Calculated properties

[r²SCAN] Sr2AuGa7 in P4mm, (001) surface, ending in half a plane of Sr over Ga, 2 Ga and Au: electron work function = 2.22 eV
[r²SCAN] CaBe2Ge2-type LaPt2Ge2(101) surface, terminated by 2 La over PtGe: electron work function = 2.17 eV
[r2SCAN+rVV10] Ba3SnO in Imma, (101) surface, ending in Ba2Sn2 over Ba: electron work function = 2.99 eV
[r2SCAN+rVV10] Na2YbCdSb2(001) surface in Pmc21, orthorhombic, terminated by Cd over 2 Sb: electron work function = 4.09 eV
[r²SCAN] LaAuGe(10-10) surface in P63mc, hexagonal, terminated by Au (out of AuGe) over Ge (out of AuGe) and 2 La: electron work function = 3.92 eV
[r²SCAN] Sr2Cu6P5(001) surface in I4/mmm, tetragonal, terminated by a half-occupied layer of Sr over P: electron work function = 2.00 eV
[r²SCAN] Ti3NbAl2C2(10-11) surface in P3m1, trigonal, terminated by Nb over C: electron work function = 3.57 eV
[r²SCAN] Ba2GaSn3 in Cm, (20-1) surface, ending in Sn over Ba: electron work function = 3.65 eV
[r2SCAN+rVV10] Sc5SiTe5 in C2/m, (010) surface, ending in Sc5SiTe5 over Sc5SiTe5: electron work function = 4.08 eV
[r²SCAN] Zr8Pd3Zn(001) surface in P4/mmm, tetragonal, terminated by a half-occupied layer of Pd over Zr, Zr, Pd, Zr, Zr and Zn: electron work function = 4.28 eV
[r²SCAN] WMo3 in C2/m, (001) surface, ending in Mo over Mo, Mo, W, Mo, W, Mo, Mo, Mo, Mo and W: electron work function = 4.24 eV
[r²SCAN] SrCo2Ge2(001) surface in I4/mmm, tetragonal, terminated by a half-occupied layer of Sr over Ge: electron work function = 1.64 eV